We ran r²SCAN+rVV10 on MnPdP (P4/nmm, no. 129) and found that its net magnetization is 1.33 Bohr magnetons per atom.
We ran r²SCAN+rVV10 on IrCo$_2$Cu$_2$Al (Imm2, no. 44) and found that its net magnetization is 0.71 Bohr magnetons per atom.
When CuSO$_4$ (copper sulphate) (C2/c, no. 15) is calculated with WC, the net magnetization is 0.17 Bohr magnetons per atom.
We ran EV93 on Pd$_4$CoNi$_4$ (I4/mmm, no. 139) and found that its net magnetization is 0.70 Bohr magnetons per atom.
We ran r2SCAN on Ni3Rh3Al2 (Pmmm) (on the lattice of Pt3Rh3Al2) and found that its net magnetization is 0.37 Bohr magnetons per atom.
When MgFePd$_6$ (P4/mmm, no. 123) (under biaxial strain of +2% in the (001) plane, other dimensions fixed) is calculated with PBEsol, the net magnetization is 0.52 Bohr magnetons per atom.
We ran r2SCAN on SrCrF$_4$ (I4/mcm, no. 140) (ferromagnetic order) and found that its net magnetization is 0.67 Bohr magnetons per atom.
When MnFe8Co2Ni (Pmm2) (on the lattice of MnFe8Pt2Ni) is calculated with r2SCAN, the net magnetization is 2.49 Bohr magnetons per atom.
When Mn2V3GaS8 (R-3m) is calculated with HSE06 (remark: not the ground state), the net magnetization is 1.14 Bohr magnetons per atom.
When Mn$_3$CoIn$_4$ (P4/mmm, no. 123) (lattice fixed to that of Mn$_3$CoSn$_4$) is calculated with PBEsol (remark: doubtful), the net magnetization is 1.12 Bohr magnetons per atom.
When Co$_2$Cu$_7$Sn$_3$ (P3m1, no. 156) is calculated with PBEsol, the net magnetization is 0.10 Bohr magnetons per atom.
When HfTaTi$_2$O$_8$ (C2/m, no. 12) (under biaxial strain of +3% in the (001) plane) is calculated with PBEsol, the net magnetization is 0.08 Bohr magnetons per atom.